Computed values

Q: What does r2SCAN+SOC give for the (001) surface of Pd4Te [P-421c] (11.5 Å film)?
A: The vacuum work function is 4.7 eV.

Task: estimate the PBEsol result for YSc$_{3}$Ni$_{4}$(10-10) [R-3m] (5.1 Å slab).
Answer: vacuum work function 3.2 eV